{"compound": "CH3CH(CH3)OH(ads) → CH3CH(CH2)OH(ads) + H(ads) on Rh(111) at a Cl precoverage of 6.0 nm⁻²", "system": "surface cell area 1.01 nm²", "method": "optB88-vdW//rev-vdW-DF2", "remark": "the same calculation in rev-vdW-DF2 missed its lab check on clean surfaces' barriers; any barrier to entering the layer is left out", "E_TS − E(gas-phase reactant) [eV]": -0.08}
{"compound": "bare (0001)-oriented Ru", "system": "band of the antisymmetric Mo-Cl stretch of Cl bonded to Mo and Ru (one mode per cell) at the reacting site after the step MoCl3* → MoCl2* + Cl* (earlier: MoCl5 dissociates at its bond to Cl, then the fragment gives Cl to the face), cell area 1.0 nm²", "method": "DFT-PBEsol", "remark": "such values missed their lab check in r2SCAN+rVV10; other bonds also changed, which the equation doesn't show; the product may have lower forms", "band position (harmonic approximation) [cm^-1]": 353}
{"compound": "non-crystalline In-Zn oxide of metal composition In:Zn = 1:5", "system": "O atom (bonded to 1 In and 3 Zn; 3.74 Å from the defect) at an O vacancy (charge 0; the missing O was bonded to 2 In and 2 Zn; nearest metals In at 1.7 Å, Zn at 1.9 Å, Zn at 2.1 Å, In at 2.9 Å and Zn at 3.2 Å)", "method": "HSE06 on r²SCAN geometries", "remark": "such values missed their lab check; a learned potential made the glass; it may ionize in a larger cell", "¹⁷O quadrupolar coupling constant C_Q [MHz]": 2.67}
{"compound": "Sb-substituted InGaZnO4 (R3m, 11.1% of the Ga sublattice, 1.4×10²¹ cm⁻³)", "system": "ordered uncharged dopants of point symmetry m, crystal with separate gallium and zinc layers, r2SCAN-optimized lattice of the undoped material, spin-orbit effects ignored", "method": "LAK on r²SCAN geometries", "remark": "not checked against measurements; another form is close in energy, and other methods may prefer it", "theoretical ⟨E⟩ − E_VBM of the Sb s gap level [eV]": 1.75, "theoretical lower edge of the Sb s gap level relative to the VBM [eV]": 1.42, "theoretical upper band edge of the Sb s-derived gap state, measured from the VBM [eV]": 1.87, "f_occ of the Sb s in-gap level [%]": 100, "fraction of the Sb s level in the band gap residing on Sb [%]": 31}
{"compound": "S on As's site in free-standing monolayer arsenene (buckled honeycomb)", "method": "DFT-HSE06", "remark": "such values missed their lab check", "ε(0/+1) − E_v [eV]": 0.86, "E_c − ε(0/+1) [eV]": 1.42, "(+1/0) charge transition level relative to the vacuum level [eV]": -5.00, "ε(−1/0) − E_v [eV]": 1.86, "E_c − ε(−1/0) [eV]": 0.41, "(0/-1) charge transition level relative to the vacuum level [eV]": -3.99}
{"compound": "Sb substituting for Si at the metastable form of the coincidence interface of Si-terminated NiSi2(111) with N-terminated TiN(111)", "system": "solute coverage 1 atom per 0.88 nm², 7:12 coincidence cell, 10.9° rotation, TiN strained -2.8% and -2.8%", "method": "DFT-r2SCAN", "remark": "not checked against measurements; an idealized interface, with no sites tried inside the TiN; the clean interface may be only metastable; the fracture surfaces are metastable; the conductor would break within itself first", "ΔE_FS of a substitutional solute, bulk NiSi2 site to NiSi2 fracture surface (negative if bound) [eV]": -3.32}
{"compound": "cubic magnesium zinc selenide MgZn7Se8", "space_group": "#216", "system": "germanium substituting for zinc (GeZn), ordered alloy, 4b site with 4 Se nearest neighbors at an average distance of 2.47 Å, under the growth conditions most favorable for the defect, Δμ_Ge = 0 eV and Δμ_Zn = -1.18 eV relative to the elemental phases", "method": "r²SCAN with HSE06 band edges", "remark": "not checked against measurements", "formation energy at the VBM for charge state +2 [eV]": -1.06, "formation energy at the VBM for charge state +1 [eV]": -0.11, "formation energy at the VBM for charge state 0 [eV]": 1.18, "defect formation enthalpy with the Fermi energy at midgap [eV]": 1.14}
{"compound": "Se on Si's site near the interface of pseudomorphic Si0.75Ge0.25 on Si(001)", "system": "2.1 Å into the Si0.75Ge0.25 from interface 1, at a site bonded to 4 Si", "method": "TASK", "remark": "one site in one model; shallow levels aren't counted", "charge state with minimum formation energy at the Si0.75Ge0.25 VBM [e]": 2, "charge state with the lowest formation energy for E_F at the CBM of Si0.75Ge0.25 [e]": 0.00}
{"compound": "cubic tantalum", "space_group": "#229", "system": "chromium-vacancy complex (CrTa–VTa), at the global minimum of its migration energy profile", "method": "RPBE", "remark": "the same calculation in PBEsol missed its lab check", "trace of the relaxation volume tensor [Å^3]": -14.9}
{"compound": "Pt(MeCp)Me3 adsorbed on bare monoclinic HfO2(001)", "system": "coverage 0.95 × 10¹⁴ cm⁻², molecular state", "method": "r²SCAN+rVV10", "remark": "partly dissociated, with a bond stretched by over 18%; the surface is metastable, as it has a lower form; a bond of the surface opens", "closest bonding distance of adsorbate C to surface Hf [Å]": 2.38, "closest bonding distance of adsorbate Pt to surface O [Å]": 2.21, "largest Δr(Pt–C) upon adsorption [Å]": 1.946, "largest change in carbon-carbon bond length on adsorption [Å]": -0.021}
{"compound": "bare hexagonal La2O3(0001)", "system": "ordered monolayer of C6H6O (R-OH → RO* + H*, R = phenyl, H* on a surface anion), 4.99 molecules per nm², 2 per cell", "method": "BEEF-vdW on rev-vdW-DF2 geometries", "remark": "this kind of calculation missed its lab check; such changes were mostly too negative; includes a rearrangement of the surface", "coating-induced work function change Δφ from the vacuum level shift under flat-band conditions [eV]": -0.18}
{"compound": "anatase TiO2(001) following replacement of oxygen by chlorine on the bare surface, 5.5 O/nm² removed and 2 Cl added per O", "system": "removal of one surface atom as TiCl4(g), 1.28 nm² surface cell", "method": "rev-vdW-DF2//r²SCAN+rVV10", "remark": "not checked against measurements; a rebuilt layer, which a real surface needn't reach; an upper bound; the starting surface has a lower form", "energy cost of removal at the easiest site found, with any ligands abstracted from the surface [eV]": 0.47}